Calculated properties

Sb3Se2 (space group R-3m), neutral Sb vacancy (VSb) (3-fold site), cell size N_atoms = 35
functional: HSE06+D3(BJ)
density of electronic states g(E) within roughly 0.4 eV on either side of the Fermi level: 0.356 states/eV per atom

La2Ni2GeSi (space group P-6m2), Pt substituting for Ni (next to 3 Ge), 1 in 8
functional: BLYP
density of electronic states g(E) within roughly 0.4 eV on either side of the Fermi level: 0.885 states/eV per atom

Ta2CrMn8Al (space group P3m1), neutral Mn vacancy (VMn) (next to 6 Mn), cell size N_atoms = 36
functional: r2SCAN meta-GGA
remark: doubtful
density of electronic states g(E) within roughly 0.4 eV on either side of the Fermi level: 0.978 states/eV per atom
near-EF spin polarization: 1.04 %
net spin magnetisation per cell: 34.74 μB
maximum site-projected spin moment: 2.905 μB

CoCuAl (space group P21/m), neutral Cu-on-Co antisite defect (CuCo), cell size N_atoms = 24
functional: r2SCAN meta-GGA
density of electronic states g(E) within roughly 0.4 eV on either side of the Fermi level: 0.441 states/eV per atom
near-EF spin polarization: -43.99 %
net spin magnetisation per cell: 11.53 μB
maximum site-projected spin moment: 1.810 μB

FePt3Ni2 (space group Cmmm), neutral Ni-on-Pt antisite (next to 2 Fe, 6 Ni and 4 Pt), 36-atom cell
functional: HSE12s
remark: doubtful: the cells may be in different spin or electronic states, so their differences needn't come from the stated change
density of electronic states g(E) within roughly 0.4 eV on either side of the Fermi level: 0.261 states/eV per atom
near-EF spin polarization: -26.25 %
net spin magnetisation per cell: 43.85 μB
maximum site-projected spin moment: 3.822 μB

VMn3Se6 (space group R3), Co substituting for Mn (site 2 of 3), 1 in 9
functional: r2SCAN meta-GGA
remark: not the ground state
density of electronic states g(E) within roughly 0.4 eV on either side of the Fermi level: 0.387 states/eV per atom
near-EF spin polarization: 95.89 %
net spin magnetisation per cell: 38 μB
maximum site-projected spin moment: 4.079 μB

MgSc3N (space group Pm-3m), neutral Mg vacancy, 35-atom cell
functional: HSE06 hybrid DFT
density of electronic states g(E) within roughly 0.4 eV on either side of the Fermi level: 0.555 states/eV per atom

MgZr6Bi2 (space group P31m), neutral Bi vacancy (VBi), cell size N_atoms = 27
functional: r2SCAN meta-GGA
density of electronic states g(E) within roughly 0.4 eV on either side of the Fermi level: 0.903 states/eV per atom

TiRuGe (space group Pnma), neutral Ru-on-Ti antisite defect (RuTi), cell size N_atoms = 24
functional: r2SCAN meta-GGA
density of electronic states g(E) within roughly 0.4 eV on either side of the Fermi level: 0.515 states/eV per atom

Sc5SbBi4 (space group Immm), neutral Bi vacancy (VBi) (site 1 of 2), cell size N_atoms = 30
functional: r2SCAN meta-GGA
density of electronic states g(E) within roughly 0.4 eV on either side of the Fermi level: 0.287 states/eV per atom

L12 TiPt3, Gd substituting for Ti (GdTi), 1 of 8 replaced
functional: r2SCAN meta-GGA
density of electronic states g(E) within roughly 0.4 eV on either side of the Fermi level: 0.463 states/eV per atom
near-EF spin polarization: 0.43 %
net spin magnetisation per cell: 7.019 μB
maximum site-projected spin moment: 6.992 μB

SrPd3CuB (space group P6/mmm), neutral Pd vacancy (VPd), cell size N_atoms = 36
functional: DFT (PBEsol)
density of electronic states g(E) within roughly 0.4 eV on either side of the Fermi level: 0.308 states/eV per atom